DFT results

We ran PBEsol on r²SCAN geometries on dissolved K in cubic W in Pm-3n (remark: the same calculation in r2SCAN missed its lab check on differences between solutes) and found that its activation energy for vacancy-mediated diffusion at equilibrium, referenced to the most stable site is 5.38 eV.
We ran RPBE on r²SCAN geometries on dissolved W in Ag in Fm-3m (remark: the same calculation in r2SCAN missed its lab check on differences between solutes) and found that its activation energy for vacancy-mediated diffusion at equilibrium, referenced to the most stable site is 1.73 eV.